Computed values

GGA-PBEsol run on Au3NbTe4 (No. 46) finished: formation energy from the elements = -0.06 eV per atom
r²SCAN run on NaLaHf2O6 (R3) finished: formation energy from the elements = -3.51 eV per atom
DFT-LDA run on In2Ga2P3As (No. 160) (remark: doubtful: it includes the strain energy of another functional's geometry) finished: formation energy from the elements = -0.27 eV per atom
RPA@r²SCAN run on MgIrRuNiC (No. 47) finished: formation energy from the elements = -0.03 eV per atom
SevenNet-l3i5 (machine-learned potential) run on Li2InGaSe2Te2 (No. 5) finished: formation energy from the elements = -0.76 eV per atom
SevenNet-0 (machine-learned potential) run on CuIn5 (P4/mmm) finished: formation energy from the elements = 0.04 eV per atom
SCAN run on BeZnPb2As4 (No. 121) finished: formation energy from the elements = -0.08 eV per atom
SCAN+rVV10 run on In2Al2As3Sb (No. 42) finished: formation energy from the elements = -0.35 eV per atom
LAK run on MoWS6 (P4mm) (remark: doubtful: it includes the strain energy of another functional's geometry) finished: formation energy from the elements = -0.18 eV per atom
r²SCAN run on Sc4Pd4SnPb (No. 127) finished: formation energy from the elements = -0.87 eV per atom
MS1 run on BaSrSnS4 (No. 11) (remark: doubtful: it includes the strain energy of another functional's geometry) finished: formation energy from the elements = -1.54 eV per atom
WC run on Ni3Cu2Co2 (No. 12) (remark: doubtful: it includes the strain energy of another functional's geometry) finished: formation energy from the elements = 0.05 eV per atom
GGA-PBEsol run on Cd4Zn4Se7Te (No. 25) finished: formation energy from the elements = -0.56 eV per atom
r²SCAN+rVV10 run on Hf4WS4Se6 (No. 156) finished: formation energy from the elements = -1.41 eV per atom
GGA-PBEsol run on IrCuAl6 (No. 187) finished: formation energy from the elements = -0.30 eV per atom
r²SCAN run on Mg3Pd4Al2 (P-3m1) finished: formation energy from the elements = -0.73 eV per atom